First-principles data

## bare TiN(100), surface Ti atom (bonded to 5 N, and to Si of the adsorbate; level with the adsorbate-free surface's top heavy atom) beside reacted SiMe2Cl2 (split into C2H6ClSi (on Ti) and Cl (on Ti)), coverage 0.86 per nm²
r²SCAN ΔSCF on r²SCAN+rVV10 geometries results
remark: its lab check passed, but had no case like this; its calibration, in a metal, may not carry over; other products may be lower
core-level Ti 2p3/2 binding energy (from the Fermi level, calibrated to one measured line): 454.79 eV

## pristine C54 TiSi2(001), surface Ti atom (bonded to 8 Si, and to F of the adsorbate; level with the adsorbate-free surface's top heavy atom) beside intact adsorbed SiF2, surface coverage 0.64 nm⁻²
r²SCAN ΔSCF on r²SCAN+rVV10 geometries results
remark: its lab check passed, but had no case like this; the thin slab distorts; the surface is metastable, as it has a lower form; its calibration, in a metal, may not carry over; a bond of the surface opens
core-level Ti 2p3/2 binding energy (from the Fermi level, calibrated to one measured line): 454.03 eV

## m-HfO2(001) between two Ti3AlC(001) contacts, Ti atom (bonded to 3 O at 2.17 to 2.39 Å, 2 Al at 2.59 to 3.01 Å and 1 Ti at 3.33 Å; 3.2 Å from the defect's centre; 1.0 Å outside the electrode's outer plane) at F on C's site (2.1 Å into the electrode from the electrode's outer plane) in a stack
PBEsol ΔSCF on r²SCAN geometries results
remark: atoms' shifts narrowly missed their lab check; one small model of the interface; includes a wider rearrangement of the stack; the stack's own moments are left out
core-level Ti 2p3/2 binding energy (from the Fermi level, calibrated to one measured line): 455.04 eV
core-level Ti 2p binding-energy shift (relative to the mean line inside the electrode without the defect): 0.45 eV
initial-state part of the Ti 2p shift (relative to the mean line inside the electrode without the defect): 0.93 eV
final-state (screening) part of the Ti 2p shift (relative to the mean line inside the electrode without the defect): -0.48 eV

## hydroxylated anatase TiO2(001), with 4.7 terminal OH per nm², surface Ti atom (bonded to 5 O, and to O of the adsorbate; 1.6 Å below the adsorbate-free surface's top heavy atom) beside intact adsorbed BuOH, coverage 0.78 per nm²
HSE06 ΔSCF on r²SCAN+rVV10 geometries results
remark: the real surface's full reconstruction is left out; its calibration, in a metal, may not carry over; less sure for a transition metal in a compound
core-level Ti 2p3/2 binding energy (from the vacuum level of the adsorbate-free surface, calibrated to one measured line): 463.85 eV

## amorphous Ta2O5 between TiN(001) electrodes with 5.2 more O per nm², Ti atom (bonded to 4 O at 1.82 to 2.06 Å and 1 N at 1.95 Å; bonded to the added O; 1.9 Å into the amorphous Ta2O5 from the electrode's outer plane) at interstitial O (1.8 Å into the amorphous Ta2O5 from the electrode's outer plane) in a stack
PBEsol ΔSCF on r²SCAN geometries results
remark: atoms' shifts narrowly missed their lab check; one small model of the interface; includes a wider rearrangement of the stack; atoms move off their sites; a final state screened by an electron from the metal, up to 1 eV under the poorly screened one
core-level Ti 2p3/2 binding energy (from the Fermi level, calibrated to one measured line): 456.78 eV
core-level Ti 2p binding-energy shift (relative to the mean line inside the electrode without the defect): 1.28 eV
initial-state part of the Ti 2p shift (relative to the mean line inside the electrode without the defect): 0.78 eV
final-state (screening) part of the Ti 2p shift (relative to the mean line inside the electrode without the defect): 0.50 eV

## bare Ti(0001) surface, surface Ti atom (bonded to 9 Ti, and to Co of the adsorbate; level with the adsorbate-free surface's top heavy atom) beside the adsorbed product of the step CoCp(CO)2 → Co(C5H5)(CO)* + CO*, surface coverage 0.84 nm⁻²
r²SCAN ΔSCF on r²SCAN+rVV10 geometries results
remark: its lab check passed, but had no case like this; the product may have lower forms
core-level Ti 2p3/2 binding energy (from the Fermi level, calibrated to one measured line): 453.62 eV
core-level Ti 2p3/2 binding-energy shift (relative to the substrate's own line): -0.11 eV
initial-state part of the Ti 2p3/2 shift (relative to the substrate's own line): -0.10 eV
final-state (screening) part of the Ti 2p3/2 shift (relative to the substrate's own line): -0.01 eV

## hydroxylated monoclinic HfO2 (-111) facet with 2.3 terminal OH and 2.3 μ-OH groups per nm², Ti atom (in C6H14O2Ti; bonded to 2 O, and to 3 O of the surface) of the adsorbed product of the step O-H* + O-Ti(OiPr)3* → (O)2Ti(OiPr)2* + iPrOH (earlier: Ti(OiPr)4 binds at O-H and loses OiPr as iPrOH), surface coverage 0.76 nm⁻²
HSE06 ΔSCF on r²SCAN+rVV10 geometries results
remark: its lab check passed, but had no case like this; its calibration, in a metal, may not carry over; the product may have lower forms; less sure for a transition metal in a compound
core-level Ti 2p3/2 binding energy (from the vacuum level of the adsorbate-free surface, calibrated to one measured line): 462.36 eV

## m-HfO2(010) with TiN(001) top and bottom electrodes and 3.7 additional O atoms per nm², Ti atom (bonded to 6 N at 1.84 to 2.40 Å; bonded to the added N; 0.3 Å outside the electrode's outer plane) at N on O's site (2.1 Å into the monoclinic HfO2(010) from the electrode's outer plane) in a stack
LAK ΔSCF on r²SCAN geometries results
remark: atoms' shifts narrowly missed their lab check; one small model of the interface
core-level Ti 2p3/2 binding energy (from the Fermi level, calibrated to one measured line): 455.73 eV
core-level Ti 2p binding-energy shift (relative to the mean line inside the electrode without the defect): 0.89 eV

## amorphous Al2O3 with 7.2 OH groups/nm², Ti atom (bonded to 4 O, and to O of the surface) of intact adsorbed Ti(OiPr)4, surface coverage 0.45 nm⁻²
r²SCAN ΔSCF on r²SCAN+rVV10 geometries results
remark: its lab check passed, but had no case like this; one small patch, and a learned potential made the glass; the surface is metastable, as it has a lower form; its calibration, in a metal, may not carry over; a bond of the surface opens; less sure, as electrons probably drifted into a level that the hole pulls down; less sure for a transition metal in a compound
core-level Ti 2p3/2 binding energy (from the vacuum level of the adsorbate-free surface, calibrated to one measured line): 463.14 eV